Simulation summary

| Formula | Symmetry | Case | Theory | Valence band maximum below the vacuum level [eV] |
|---|---|---|---|---|
| Cu2ScAlCr8S16 | P-4m2 | (110) surface | r²SCAN | 5.8 |
| NaAg(NO3)F(201) slab | P2_12_12_1, orthorhombic | - | r²SCAN | 6.0 |
| Bi3TaO8(-111) slab | P-1, triclinic | - | r²SCAN | 6.3 |
| Bi3ScMo2O12(110) slab | C2/c, monoclinic | - | r²SCAN | 8.2 |
| K2Mg2Al2(OH)F11(010) slab | P2_12_12_1, orthorhombic | - | r²SCAN | 7.2 |
| Si3BC3S(0001) slab | P-3m1, trigonal | - | r²SCAN+rVV10 | 5.6 |
| LiLa4MoTc2O12(112) slab | P-1, triclinic | - | r²SCAN | 3.7 |
| YCuZrS4 | Imma | (110) surface | r²SCAN | 5.3 |